DFT results

Task: estimate the DFT-HSE06 result for the point defect W_V in Ti₄VGe₃ (titanium vanadium germanide) (C2/c, No. 15) (1 in 4).
Answer: DOS near E_F (about ±0.4 eV) 0.456 states/eV per atom

Q: What does PBEsol+SOC give for a (110)-oriented surface of intermetallic Mn₂PtPd (Pmmm, No. 47) (4.4 Å film) (remark: not the ground state)?
A: The E_surf is 1.59 J/m^2.

Task: estimate the DFT-PBEsol result for the point defect C_N (site 3 of 3) in ordered In₀.₈Al₀.₂N (I-4m2, No. 119) (1 in 25).
Answer: substitution energy 3.74 eV

Q: What does DFT-PBEsol give for the (001) surface of BaSr (I41/amd) (9.6 Å film)?
A: The WF is 2.47 eV.

Task: estimate the MACE-MPA-0 (machine-learned potential) result for a (110)-oriented surface of intermetallic NiCuAl (I4mm, No. 107) (10.3 Å film).
Answer: E_surf 1.41 J/m^2

Q: What does r2SCAN+SOC give for the (100) surface of Zr2Rh2Au (P4/mbm) (11.0 Å film) (remark: doubtful: the cells may differ in a second way, such as a distortion that only some of them made, so their differences needn't come from the stated change)?
A: The E_surf is 1.85 J/m^2.

Q: What does r2SCAN+rVV10 give for a sheet of H2CoO2 (P-3m1) (4 layers)?
A: The net magnetization is 0.60 μ_B/atom.

Q: What does DFT-PBEsol give for a (110)-oriented surface of MoReS₂Te₂ (Imm2, No. 44) (5.0 Å film)?
A: The DOS near E_F (about ±0.2 eV) is 0.459 states/eV per atom.

Q: What does OFR2 give for a neutral Ti-on-Mo antisite (site 1 of 4) in TiNbMo6 (Amm2) (32-atom cell)?
A: The DOS near E_F (about ±0.4 eV) is 0.741 states/eV per atom.

Q: What does DFT-HSE06 give for the neutral point defect V_Si (next to 4 Si) in ordered Sn₀.₃₇₅Si₀.₆₂₅ (P-4m2, No. 115) (32-atom cell)?
A: The calculated gap between the highest occupied and lowest unoccupied levels is 0.000 eV.

Q: What does DFT-PBEsol give for Pd4AgO8 (C2/m)?
A: The DOS near E_F (about ±0.4 eV) is 0.498 states/eV per atom, the isotropic shear modulus μ (Hill approximation) is 16.59 GPa, the Young's modulus E in the Hill approximation is 45.81 GPa, the ν (Hill average) is 0.381, the longitudinal wave velocity of the polycrystalline aggregate is 3.733 km s⁻¹ and the speed of sound (shear waves, polycrystal) is 1.637 km s⁻¹.

Task: estimate the DFT-r2SCAN result for the point defect Sr_Na in NaBeAs (sodium beryllium arsenide) (P6₃/mmc, No. 194) (1 in 8).
Answer: cell length a 3.826 angstrom, unit-cell parameter c 9.008 angstrom, average distance from the impurity site to the 12 nearest atoms 3.185 angstrom and ΔV_atom/V_atom 1.990 %